Computed values

1. B3BaCa3LiN6 (space group R-3m): mTASK hole mass (harmonic mean over directions) 0.936 m_e
2. O9Pb2SnZr3 (space group Cmmm): r²SCAN (remark: doubtful) hole mass (harmonic mean over directions) 0.643 m_e
3. Ga2SSe (space group R3m): PBEsol+D3 hole mass (harmonic mean over directions) 0.279 m_e
4. AsAu2InSe4 (space group I-4), constrained to the Au2GaAsSe4 lattice: HSE06 (remark: doubtful) hole mass (harmonic mean over directions) 1.970 m_e
5. C18H10Br2N2 (space group P21/c): rVV10 hole mass (harmonic mean over directions) 2.720 m_e, shear modulus (Hill average) 6.20 GPa, Young's modulus (Hill average) 16.53 GPa, Poisson's ratio (Hill average) 0.334
6. orthorhombic AgCNS (space group Pnnm), +2% uniaxial strain along [001]: r²SCAN hole mass (harmonic mean over directions) 0.961 m_e, energy relative to the unstrained cell 0.284 meV/atom, uniaxial stress, positive in tension 0.215 GPa
7. AsCl6NS2 (space group Immm): r2SCAN+D3(BJ) (remark: doubtful) hole mass (harmonic mean over directions) 1.294 m_e
8. α-GeSe (space group Pnma), +1.5% uniaxial strain along [010], other dimensions held: r2SCAN+rVV10 (remark: doubtful) hole mass (harmonic mean over directions) 1.290 m_e
9. GeSi5 (space group C222): PBEsol hole mass (harmonic mean over directions) 0.202 m_e
10. B2BaO7Sc2 (space group Cmcm): r²SCAN hole mass (harmonic mean over directions) 2.392 m_e
11. CdMg2S4Zn (space group P3m1): LDA hole mass (harmonic mean over directions) 0.597 m_e
12. C2H4N2S2 (space group P21/c), at 3 GPa: r2SCAN+D4 (remark: doubtful) hole mass (harmonic mean over directions) 2.417 m_e
13. theta-Al2O3 (space group C2/m), +3.6% uniaxial strain along [100], other dimensions held: BEEF-vdW hole mass (harmonic mean over directions) 4.687 m_e, energy relative to the unstrained cell 9.522 meV/atom, uniaxial stress, positive in tension 8.911 GPa
14. MgCu2SiSe4 (space group Pmn21), -1% uniaxial strain along [010]: r²SCAN hole mass (harmonic mean over directions) 0.527 m_e, energy relative to the unstrained cell 0.483 meV/atom, uniaxial stress, positive in tension -0.672 GPa
15. O8SrTiV2 (space group P-3m1): r²SCAN (remark: doubtful) hole mass (harmonic mean over directions) 2.078 m_e
16. Al3In2P2Sb3 (space group Cm), constrained to the Al3In2As2Sb3 lattice: r²SCAN hole mass (harmonic mean over directions) 0.169 m_e